Formula & System & Functional & Remark & Harmonic wavenumber of the guest with the glass held still (highest mode) [cm-1] & Harmonic wavenumber of the guest with the glass held still (2nd highest mode) [cm-1] & Harmonic wavenumber of the guest with the glass held still (3rd highest mode) [cm-1] & Harmonic wavenumber of the guest with the glass held still (4th highest mode) [cm-1] & Harmonic wavenumber of the guest with the glass held still (5th highest mode) [cm-1] \\
\hline
amorphous SiO2 of ordinary density, built by bond switching & one CO molecule, at one cell's bottleneck, in a ring of 10 Si and 10 O atoms, centred 2.5 Å from the nearest atom of the undisturbed glass, closest contact O to O 2.68 Å, at the transition state & r2SCAN+rVV10 & the glass is a bond-switching model & 2160 & 300 & 200 & 150 & 80 \\